DFT results

At the DFT (r2SCAN) level, hexagonal Zn3S2Te (P63mc) shows a formation energy of -0.8 eV per atom.
According to optB88-vdW, Ag3Cu (I4/mmm) has a DOS within ~0.2 eV of E_F of 0.285 states/eV per atom and a ⟨v_F⟩ of 12.63 10⁵ m/s.
According to hybrid DFT (HSE06), Ag3Ga (Pm-3m) (remark: without LO-TO splitting) has a highest phonon wavenumber at q = 0 (without LO–TO splitting) of 154 1/cm.
At the hybrid DFT (HSE06) level, trigonal RbKPtF6 (P312) shows a crystallographic density D_x of 3.822 g/cc, a mean nearest-neighbor separation of 2.120 Å, a lattice parameter along the a axis of 6.260 Å and an average distance from the K site to its 6 nearest neighbors of 2.619 Å.
According to DFT-LDA, hexagonal dilithium disulfide (LiS) (P-6m2) has a DOS within ~0.2 eV of E_F of 0.099 states/eV per atom and a ⟨v_F⟩ of 3.974 10⁵ m/s.
According to DFT (PBEsol), rhombohedral CsTlPb2Cl6 (R3) has a total (electronic + ionic) dielectric constant of 17.
According to N12, orthorhombic Y2PdCuAl4 (Amm2) has a formation energy of -0.7 eV per atom.
According to DFT (PBEsol), tetragonal aluminium nitride (AlN) (P42/mnm) has a wavenumber of the lowest-lying optical phonon at the Brillouin zone centre (negative if imaginary) of 141.2 1/cm, an orientation-averaged phonon thermal conductivity at room temperature of 213.8 W/(m K), a κ_L (⊥ c, 300 K) of 184.3 W/(m K), a c-axis lattice thermal conductivity at room temperature of 272.7 W/(m K) and a Tr(κ_L)/3 at room temperature with zero isotopic mass variance of 214.0 W/(m K). Experiment gives AlN (P63mc) a thermal conductivity of 180 W/(m K) (ceramic, sintered) and a thermal conductivity of 170 W/(m K) (packaging ceramic). Experiment gives AlN (wurtzite, P63mc) a thermal conductivity of 285 W/(m K) (300 K, highest measured value).
According to hybrid DFT (HSE06), triclinic RbAuSeSO8 (P1) (remark: doubtful) has a CBM effective mass of 4.41 m₀.
According to MACE-MPA-0 (machine-learned potential), Ti2Sn2TeS3Se4 (P1) has a K_0 of 8 GPa.
According to DFT (r2SCAN), Ge5Sn (P-3m1) (remark: metallic, and in good metals electrons carry most of the heat; the lattice part leaves out scattering by electrons, so may be too high) has a wavenumber of the lowest-lying optical phonon at the Brillouin zone centre (negative if imaginary) of 36.14 1/cm, an orientation-averaged phonon thermal conductivity at room temperature of 25.32 W/(m K), a κ_L (⊥ c, 300 K) of 29.76 W/(m K) and a Tr(κ_L)/3 at room temperature with zero isotopic mass variance of 27.99 W/(m K).
At the Tersoff (force field) level, trigonal zinc monoxide (ZnO) (P3m1) ((0001)-plane biaxial strain: -2.4%) shows a strain energy E_s of 9.722 meV atom⁻¹ and a half-trace of the in-plane stress tensor (compression negative) of -5.580 GPa.
At the SG4 level, hexagonal Sc2TeSe (P-6m2) shows a DOS within ~0.2 eV of E_F of 0.720 states/eV per atom and a ⟨v_F⟩ of 3.124 10⁵ m/s.
According to WC, 2H-metallic silver (under +0.75% shear between [11-20] and [0001]) has a DOS within ~0.2 eV of E_F of 0.284 states/eV per atom and a ⟨v_F⟩ of 13.35 10⁵ m/s.
At the MACE-MPA-0 (machine-learned potential) level, tetragonal silver(II) sulphate (AgSO4) (I-4) (remark: doubtful: it relaxed to a cell whose proportions differ from the given one's by over 8%) shows a wavenumber of the lowest-lying optical phonon at the Brillouin zone centre (negative if imaginary) of 33.23 1/cm.
According to PET-OMat-S (machine-learned potential), cubic Ti2NbIn (Fm-3m) (remark: without LO-TO splitting) has a highest phonon wavenumber at q = 0 (without LO–TO splitting) of 230 1/cm.